Computed values

With HSE06, we obtain for YHOSe (P21/m) (-3% biaxial strain in the (001) plane) a lowest zone-center optical phonon frequency (negative if imaginary) of 93.00 cm^-1. Calculations on Pt2Se6Ti (P-3m1, no. 164) (at 8 GPa) with r2SCAN+D3(BJ) yield a density of states N(E) averaged over approximately EF ± 0.2 eV of 0.244 states/eV per atom. With r2SCAN, we obtain for Ti4AlN2S (P-6m2) (on the lattice of Ti4AlC2S) a basal-plane ρe-ph at 300 K of 32.06 uOhm cm, a ρc (phonon-limited, 300 K) of 79.43 uOhm cm, an electron-phonon coupling parameter of 0.516 and an electron mean free path (EMFP) at 300 K of 3.883 nm. Calculations on BrK2NaO (P4/mmm, no. 123) with PBEsol yield a ΔHf of -1.42 eV atom⁻¹. With r2SCAN+rVV10, we obtain for PdSe2 (palladium diselenide) (P2_1/c, no. 14) (-1% biaxial strain in the (001) plane) a lowest zone-center optical phonon frequency (negative if imaginary) of 79.52 cm^-1. With LDA, we obtain for full-Heusler AlFe2Nb (Fm-3m, no. 225) (+2% biaxial strain in the (110) plane) a strain energy Es of 13.15 meV atom⁻¹ and an average of the two in-plane principal stresses (tension taken as positive) of 8.451 GPa. Calculations on Cr3N (P6322) with PBEsol yield a lowest zone-center optical phonon frequency (negative if imaginary) of 150.6 cm^-1. With PBEsol, we obtain for CoCrCu2O4 (C2/m, no. 12) a K0 of 185 GPa. Calculations on Br6CsHgIn (P312, no. 149) with LDA (remark: without LO-TO splitting) yield a highest-frequency Γ mode without LO–TO splitting of 192 cm^-1. Calculations on CoSi2 (cobalt disilicide) (I4/mcm, no. 140) with LDA yield a lowest zone-center optical phonon frequency (negative if imaginary) of 176.3 cm^-1. Calculations on F6H3K2Na (C2/m, no. 12) with HSE06+BSE yield a binding energy of the lowest Q = 0 exciton of 2.353 eV, an energy of the lowest optically active exciton of 6.846 eV and a RI at 589 nm (incl. excitons) of 1.364. Calculations on ordered Cd0.6Hg0.4S (R3m, no. 160) with PBEsol+D3 yield a calculated minimum direct band gap of 0.390 eV.